Computed values

* Co2BeSi (Fm-3m): r²SCAN formation energy -0.49 eV/atom